Simulation summary

Q: What does DFT (r2SCAN) give for a Si dangling bond (backed by two Si and one O) with added OH near the interface of SiO2 on Si0.75Ge0.25(001) strained to Si (0.8 Å into the Si0.75Ge0.25 from interface 2) (remark: one site in one model; shallow levels aren't counted; a lower structure may be missing)?
A: The charge state with the lowest formation energy at every Fermi level in the Si0.75Ge0.25 gap is 0.00 e.